DFT results

With optB88-vdW//rev-vdW-DF2, we obtain for the reaction Cu(hfac)(vtms)(g) + [AlCl3]2(g) + 2 H2(g) → CuAl(s) + Al(hfac)Cl2(g) + vtms(g) + 4 HCl(g) (hfac: hexafluoroacetylacetonate, vtms: vinyltrimethylsilane, SiC5H12) (remark: this method missed its lab check, putting depositions too far uphill) a reaction energy from total electronic energies of 3.18 eV, a free energy of reaction, ΔG_r, at 200 °C and a partial pressure of 1 bar for each gas of 1.64 eV, a free energy of reaction, ΔG_r, at 300 °C and a partial pressure of 1 bar for each gas of 1.32 eV and a free energy of reaction, ΔG_r, at 400 °C and a partial pressure of 1 bar for each gas of 1.02 eV.